## stack of orthorhombic Hf0.5Zr0.5O2 between TiN(111) electrodes, the stack's interface 2
r2SCAN meta-GGA results
remark: one small model of the interface
Ti–Hf bond density at the electrode/oxide interface: 1.9 per nm²
mean interfacial bond length d(Ti-Hf), electrode to oxide: 3.35 angstrom
Ti–O bond density at the electrode/oxide interface: 22.6 per nm²
mean interfacial bond length d(Ti-O), electrode to oxide: 2.17 angstrom